Computed values

At the r2SCAN with spin–orbit coupling level, Ba2GeS4 (space group Pnma) shows a valence spin splitting of 0.00 meV, a valence spin splitting coefficient α of 0.00 eV Å, a conduction spin splitting of 0.00 meV and a conduction spin splitting coefficient α of 0.00 eV Å.
At the r²SCAN level, IrTeSe2 (space group P1) shows a shear modulus of 27.2 GPa, a Young's modulus of 69.8 GPa, a Poisson ratio of 0.28, a density of 8.08 g/cm³, a hydrostatic bulk modulus of 50.0 GPa and a universal anisotropy index of 1.7.